crystal; symmetry; system; method; remark; result
C₄O₈N₈Cl₄; P2₁/c, No. 14; -; r2SCAN+rVV10; -; "density 2.16 g/cm³; energy above competing phases 821 meV/atom; cohesive energy 3.97 eV/atom"
ZnAu₁₁La; C2/m, No. 12; -; r2SCAN; -; "density 15.97 g/cm³; energy above competing phases 16 meV/atom; cohesive energy 3.57 eV/atom; states at Fermi level 0.27 per eV per atom"
MoAl35As18P18; Pm; -; r2SCANh; -; "density 3.14 g/cm³; energy above competing phases 50 meV/atom"
AlCdSbS; I2₁2₁2₁, No. 24; (102)-oriented surface, slab: large; the study of adsorption in HSE06+D4 (starting from r2SCAN's structures); -; adsorption energy of H by HSE06+D4 0.19 eV
InBi₃Se₆; R3m, No. 160; -; r2SCAN; -; electronic permittivity by r2SCAN 13.88
Y2PdAl; P4/mmm; -; r2SCAN; -; "shear modulus 31 GPa; Young's modulus 82 GPa"
Ta₁₆PbSr₇O₄₈; Cm, No. 8; start: r²SCAN, carriers: holes; G0W0@r2SCAN, with spin-orbit coupling where it matters, averaged at 300 K, over all directions; -; mean hole mass by G0W0 26.77 mₑ
Fe₉Zr₂Hf; P3m1, No. 156; -; r2SCAN; -; "largest atomic moment 3.15 μB; magnetisation 1.31 T; size of the spin polarisation at Fermi level 8 %; lead of parallel spins over the best other order 67 meV per magnetic atom"
CaTeO4; Pbcn; -; HSE06; -; calculated band gap 4.39 eV
InPd₃Zr₈; P4/mmm, No. 123; -; r2SCAN; -; "shear modulus 43 GPa; Young's modulus 115 GPa"
Be2GeSiN4; I-4; -; r2SCAN; -; volume 8.8 Å³/atom
Ga₃MgEu₂; Cm, No. 8; -; r2SCAN; -; "shear modulus 33 GPa; Young's modulus 80 GPa"
CoMn₃Nb₂; P6₃/mmc, No. 194; -; r2SCAN; -; mean energy of a set of vacancies 2.64 eV
Bi₂Se; P3̄m1, No. 164; -; rev-vdW-DF2; -; magnetic moment 0.00 μB/atom
NiCoSi₄; P4/mmm, No. 123; (101)-oriented surface, no spin; LDA; -; work function 5.01 eV
Pt₇Pd; Fm3̄m, No. 225; -; r2SCAN; -; formation energy -0.02 eV/atom
SnAl₄Sb₂Te; I4̄2m, No. 121; -; r2SCAN+rVV10; -; magnetic moment 0.00 μB/atom
LaPtSi2; Cmcm; (001) surface; r2SCAN; -; work function 3.82 eV
Bi₃O₂S₃; I4/mmm, No. 139; -; HSE06; -; calculated band gap 0.84 eV
Pt₂Ca₂Ge; C2/c, No. 15; (111)-oriented surface; LDA; -; work function 2.88 eV
Ir₅RhV₂; P4/mmm, No. 123; -; r2SCAN; -; "shear modulus 223 GPa; Young's modulus 549 GPa"
Hf3P; P42/n; (111) surface; r2SCAN; -; work function 3.74 eV
Ba5In4Bi5; P4nc; -; r2SCAN+rVV10; with most of the surface rearranged; "elongation of the equilibrium shape 1; flatness of the equilibrium shape 1.129; share of the equilibrium shape on its main form of face 29 %; mean surface energy of the equilibrium shape 0.60 J/m²; formation energy of a 5 nm particle -0.682 eV per atom; sphericity of the equilibrium shape 0.97"
TlAsSe3; P21; (001) surface; the study of adsorption in HSE06+D4 (starting from r2SCAN+rVV10's structures); -; "adsorption energy of O by HSE06+D4 1.50 eV; adsorption energy of S by HSE06+D4 0.55 eV; adsorption energy of O less that of S by HSE06+D4 0.944 eV"